{"formula": "Sn₂SSe₃", "case": "2D sheet", "xc": "r²SCAN", "remark": "doubtful", "ionization energy [eV]": 6.5}
{"formula": "C₃NH₅Br", "case": "2D sheet", "xc": "r²SCAN", "ionization energy [eV]": 6.9}
{"formula": "ReTaS₂Se₂", "case": "2D sheet", "xc": "rev-vdW-DF2", "remark": "doubtful", "ionization energy [eV]": 6.0}
{"formula": "Sn₄Se₃Te", "case": "2D sheet, keeping the Ge₄Se₃Te lattice", "xc": "GGA-PBEsol", "remark": "doubtful: the cells may differ in a second way, such as a distortion that only some of them made, so their differences needn't come from the stated change", "ionization energy [eV]": 3.6}
{"formula": "BiOF", "case": "2D sheet", "xc": "HSE06@PBE", "ionization energy [eV]": 7.9}
{"formula": "Au2BrI", "case": "sheet", "xc": "MS2", "remark": "doubtful", "ionization energy [eV]": 6.1}
{"formula": "BiSb₃SeTe₅", "case": "2D sheet, uniaxial ΔL/L0 = +4% along the in-plane direction orthogonal to a shortest lattice vector", "xc": "LDA", "remark": "doubtful", "ionization energy [eV]": 5.3}
{"formula": "AgF", "case": "2D sheet, -2% in-plane biaxial strain", "xc": "r²SCAN", "ionization energy [eV]": 6.2}
{"formula": "PtO₂", "case": "2D sheet", "xc": "GGA-PBEsol", "ionization energy [eV]": 6.9}
{"formula": "HfSn₂S₆", "case": "2D sheet", "xc": "HSE", "ionization energy [eV]": 7.3}
{"formula": "PbSnSe₂", "case": "2D sheet, keeping the SnHgSe₂ lattice", "xc": "GGA-PBEsol", "remark": "doubtful", "ionization energy [eV]": 5.4}
{"formula": "BiSbS3", "case": "sheet", "xc": "GGA-PBEsol", "ionization energy [eV]": 5.9}
{"formula": "Mo₂WS₆", "case": "2D sheet, +1.5% in-plane biaxial strain", "xc": "HISS", "ionization energy [eV]": 6.5}
{"formula": "BiInSnTe₄", "case": "2D sheet, uniaxial ε = +2% along the shortest lattice translation", "xc": "HSEsol", "remark": "doubtful", "ionization energy [eV]": 5.1}
{"formula": "SnS", "case": "2D sheet", "xc": "HSE06@PBE", "ionization energy [eV]": 4.7}
{"formula": "GeBiSbSe₄", "case": "2D sheet", "xc": "rev-vdW-DF2", "ionization energy [eV]": 5.6}
{"formula": "CdBr₂", "case": "2D sheet, uniaxial ΔL/L0 = +1% along the in-plane direction orthogonal to a shortest lattice vector", "xc": "r²SCAN", "ionization energy [eV]": 7.6}
{"formula": "GaInSSe", "case": "2D sheet", "xc": "GGA-PBEsol", "ionization energy [eV]": 5.5}
{"formula": "Ge₂SeTe", "case": "2D sheet", "xc": "GGA-PBEsol", "remark": "doubtful", "ionization energy [eV]": 4.2}
{"formula": "InB₃N₂P₂", "case": "2D sheet", "xc": "GGA-PBEsol", "remark": "doubtful", "ionization energy [eV]": 4.8}
{"formula": "WTeO₆", "case": "2D sheet", "xc": "r²SCAN", "remark": "doubtful", "ionization energy [eV]": 8.8}
{"formula": "TiS₂", "case": "2D sheet, +3% in-plane biaxial strain", "xc": "r²SCAN", "ionization energy [eV]": 6.4}
{"formula": "SnGeS₂Se₂", "case": "2D sheet", "xc": "LDA", "ionization energy [eV]": 6.2}
{"formula": "FeOCl", "case": "2D sheet", "xc": "r²SCAN", "remark": "not the ground state", "ionization energy [eV]": 7.2}
{"formula": "Ge₃TeSeS₄", "case": "2D sheet, keeping the Sn₃TeSeS₄ lattice", "xc": "GGA-PBEsol", "remark": "doubtful", "ionization energy [eV]": 6.1}
{"formula": "PbFI", "case": "2D sheet", "xc": "r²SCAN", "ionization energy [eV]": 6.9}
{"formula": "GeBiSbTe₄", "case": "2D sheet, +1.2% in-plane biaxial strain", "xc": "HSEsol", "remark": "doubtful", "ionization energy [eV]": 5.6}
{"formula": "Mo₂S₂SeTe", "case": "2D sheet, +1.6% in-plane biaxial strain", "xc": "MGGAC", "remark": "doubtful", "ionization energy [eV]": 6.1}
{"formula": "SnSe", "case": "2D sheet, +1.5% in-plane biaxial strain", "xc": "r²SCAN", "remark": "doubtful: it relaxed to a cell whose proportions differ from the given one's by over 8%", "ionization energy [eV]": 4.9}
{"formula": "CrAsS4", "case": "sheet, on the lattice of CrPS4", "xc": "rev-vdW-DF2", "ionization energy [eV]": 5.8}
{"formula": "Sb₂S₃", "case": "2D sheet, εxx = +1.6%, other strain components zero, x ∥ shortest lattice vector", "xc": "PBEsol+D3", "ionization energy [eV]": 5.6}
{"formula": "Pt₃S₂Te₂Se₂", "case": "2D sheet, -1% in-plane biaxial strain", "xc": "GGA-PBEsol", "ionization energy [eV]": 5.0}